Simulation summary

Task: estimate the HSE06 result for the Cu_i defect in α-alumina (R-3c, No. 167).
Answer: metastable trap level Et − Ev (+/0) 7.71 eV and metastable trap depth Ec − Et (+/0) 0.40 eV